First-principles data

Task: estimate the DFT-HSE06 result for an Ir dopant on a Ti site (Ir_Ti) in tetragonal barium titanium oxide (space group P4mm) (Δμ_i = 0 for all elements, relative to the elemental phases) (remark: the perfect host is probably unstable at 0 K; a hybrid suits this metal reservoir poorly; not checked against measurements).
Answer: energy of formation for net charge -1 with the electron chemical potential at the VBM 9.65 eV

Task: estimate the r2SCAN with HSE06 band edges + a hydrogenic model with r2SCAN's band mass result for a Ge dopant on an As site (Ge_As) in ordered Ga0.875Al0.125As (space group F-43m) (ordered alloy, 16e site, 4 Ga neighbours at a mean 2.46 Å, most favourable growth conditions, Δμ_Ge = 0 eV and Δμ_As = -0.9 eV relative to the elements) (remark: not checked against measurements).
Answer: energy of formation for net charge 0 with the electron chemical potential at the VBM 0.86 eV

Task: estimate the r2SCAN with HSE06 band edges result for a Ce dopant on an Al site (Ce_Al) in magnesium aluminium oxide spinel (space group Fd-3m) (Δμ_Ce = 0 eV, Δμ_Al = 0 eV, relative to the elemental phases) (remark: not converged with the cell's size; not checked against measurements).
Answer: energy of formation for net charge +1 with the electron chemical potential at the VBM -1.38 eV, energy of formation for net charge 0 with the electron chemical potential at the VBM 2.80 eV, energy of formation for net charge -1 with the electron chemical potential at the VBM 9.97 eV and defect formation enthalpy with the Fermi energy at midgap 2.21 eV

Task: estimate the r2SCAN+rVV10 with HSE06 band edges + a polaron self-interaction correction result for a Hf dopant on an Al site (Hf_Al) in ordered AlSb0.75As0.25 (space group P-43m) (ordered phase of the alloy, optimal growth conditions for incorporation, chemical potentials of -1.61 eV (Hf) and -0.48 eV (Al) relative to their elemental references) (remark: not checked against measurements).
Answer: energy of formation for net charge 0 with the electron chemical potential at the VBM 2.64 eV

Q: What does DFT-HSE06 give for an interstitial As atom (As_i) in ordered Mg0.125Zn0.875Se (space group F-43m) (ordered compound, μ_i set to the pure elements) (remark: a lower state may be missing; the guest may have taken a host atom's site; not checked against measurements)?
A: The energy of formation for net charge +3 with the electron chemical potential at the VBM is 1.17 eV.

Task: estimate the r2SCAN with HSE06 band edges result for a Cr dopant on a Mg site (Cr_Mg) in ordered Mg0.5Zn0.5O (space group Pmc2_1) (ordered phase of the alloy, optimal growth conditions for incorporation, chemical potentials of -1.46 eV (Cr) and -2.66 eV (Mg) relative to their elemental references) (remark: the host itself is unstable; the chemical potentials are unsure; the defect may not keep this charge in a larger cell; an unsure finite-size correction; not checked against measurements).
Answer: energy of formation for net charge +4 with the electron chemical potential at the VBM -3.13 eV

Task: estimate the r2SCAN with HSE06 band edges result for a Cr dopant on an Al site (Cr_Al) in ordered Ga0.75Al0.25P (space group P-43m) (ordered phase of the alloy, optimal growth conditions for incorporation, chemical potentials of -0.19 eV (Cr) and -0.53 eV (Al) relative to their elemental references) (remark: the defect may not keep this charge in a larger cell; not checked against measurements).
Answer: energy of formation for net charge +2 with the electron chemical potential at the VBM 1.85 eV

Task: estimate the r2SCAN+rVV10 with HSE06 band edges result for an interstitial Ar atom (Ar_i) in α-dibismuth tritelluride (at the chemical-potential limit giving the lowest formation energy, Δμ(Ar) = 0 eV (elemental reference)) (remark: a lower state may be missing; not converged with the cell's size; not checked against measurements).
Answer: energy of formation for net charge +2 with the electron chemical potential at the VBM 1.92 eV, energy of formation for net charge 0 with the electron chemical potential at the VBM 1.91 eV and defect formation enthalpy with the Fermi energy at midgap 1.91 eV

Q: What does r2SCAN with HSE06 band edges give for a Ti dopant on a Ta site (Ti_Ta) in B-tantalum(V) oxide (under the most favourable growth conditions for the dopant, Δμ_Ti = -7.8 eV and Δμ_Ta = -8.07 eV relative to the elemental phases) (remark: not checked against measurements)?
A: The energy of formation for net charge +1 with the electron chemical potential at the VBM is 1.03 eV and the energy of formation for net charge 0 with the electron chemical potential at the VBM is 2.10 eV.

Task: estimate the r2SCAN with HSE06 band edges result for an interstitial Cr atom (Cr_i) in rhombohedral yttrium oxide fluoride (at the chemical-potential limit giving the lowest formation energy, Δμ(Cr) = 0 eV (elemental reference)) (remark: a lower state may be missing; an unsure finite-size correction; not checked against measurements).
Answer: energy of formation for net charge +5 with the electron chemical potential at the VBM -7.00 eV, energy of formation for net charge +4 with the electron chemical potential at the VBM -6.92 eV and energy of formation for net charge +3 with the electron chemical potential at the VBM -6.36 eV

Q: What does r2SCAN with HSE06 band edges give for a Pt dopant on an Al site (Pt_Al) in luzonite-type Ga0.75Al0.25As (ordered phase of the alloy, optimal growth conditions for incorporation, chemical potentials of -1.24 eV (Pt) and -0.98 eV (Al) relative to their elemental references) (remark: not checked against measurements)?
A: The energy of formation for net charge +2 with the electron chemical potential at the VBM is 2.10 eV, the energy of formation for net charge +1 with the electron chemical potential at the VBM is 2.19 eV, the energy of formation for net charge -2 with the electron chemical potential at the VBM is 4.78 eV and the energy of formation for net charge -3 with the electron chemical potential at the VBM is 6.56 eV.

Q: What does r2SCAN with HSE06 band edges give for a Sn dopant on an Al site (Sn_Al) in ordered In0.25Al0.75P (space group P-43m) (ordered phase of the alloy, optimal growth conditions for incorporation, chemical potentials of 0 eV (Sn) and -1.39 eV (Al) relative to their elemental references) (remark: not checked against measurements)?
A: The energy of formation for net charge +1 with the electron chemical potential at the VBM is -1.13 eV, the energy of formation for net charge -1 with the electron chemical potential at the VBM is 3.85 eV and the defect formation enthalpy with the Fermi energy at midgap is 0.07 eV.